InMg₂NaS₄ [#121]
functional: r2SCAN
electron effective mass: 0.31 m_0